N dangling bond (backed by two Si) near the interface of Si3N4 on GaN(1-100), 3.4 Å into the amorphous Si3N4 from interface 2, total charge 0, reaction: N• + H2 → N-H + H by r2SCAN+rVV10 (remark: one path at one site in one model; not checked against measurements) → reaction energy at infinite separation of reactants and products -0.14 eV
a Ga dangling bond (backed by two As and one O) near the interface of Al2O3 on Ga-terminated GaAs(001), 0.5 Å into the GaAs from interface 2, the lower cation-terminated (001) face of GaAs against Al2O3, total charge 0, reaction: Ga• + HCl → Ga-Cl + H by LC-ωPBE (remark: one path at one site in one model; an end point may not be fully relaxed; may include a change elsewhere in the stack; not checked against measurements) → reaction energy at infinite separation of reactants and products 0.60 eV
Ga dangling-bond centre with two As and one O neighbours near the interface of Al$_2$O$_3$ and cation-terminated In$_{0.5}$Ga$_{0.5}$As(001), 0.5 Å into the In0.5Ga0.5As from interface 2, the lower cation-terminated (001) face of In0.5Ga0.5As against Al2O3, total charge 0, reaction: Ga-H + HCl → Ga-Cl + H2 by RPBE (remark: one path at one site in one model; not checked against measurements) → reaction energy at infinite separation of reactants and products -0.59 eV
threefold-coordinated Ga atom with one dangling bond and three N neighbours, near the interface between SiO$_2$ and the polar faces of Al$_{0.25}$Ga$_{0.75}$N, 0.6 Å into the Al0.25Ga0.75N from interface 1, the metal face, (0001), of Al0.25Ga0.75N against SiO2, total charge 0, reaction: Ga• + H2 → Ga-H + H by LC-ωPBE (remark: one path at one site in one model; not checked against measurements) → reaction energy at infinite separation of reactants and products 1.02 eV
an N dangling bond (backed by three Al) near the interface of Al2O3 on Al0.25Ga0.75N(0001), 1.1 Å into the Al0.25Ga0.75N from interface 2, the N face, (000-1), of Al0.25Ga0.75N against Al2O3, total charge 0, reaction: N• + H2 → N-H + H by r2SCAN+rVV10 (remark: one path at one site in one model; not checked against measurements) → reaction energy at infinite separation of reactants and products -0.16 eV
threefold-coordinated As with a dangling bond (bonded to three Ga) near the HfO$_2$/GaAs(110) interface, 1.2 Å into the GaAs from interface 2, the lower (110) face of GaAs against HfO2, total charge 0, reaction: As• + HCl → As-Cl + H by RPBE (remark: one path at one site in one model; not checked against measurements) → reaction energy at infinite separation of reactants and products 2.84 eV